Computed values

HSE06 on r2SCAN geometries predicts that an In atom (bonded to 6 O at 2.12 to 2.47 Å) in low-density a-InGaZnO₄ (ρ = 5.53 g/cm³) (no defects, quench #6) (remark: such values missed their lab check, which had only other elements; a learned potential made the glass) has a ¹¹⁵In C_Q of 133 MHz.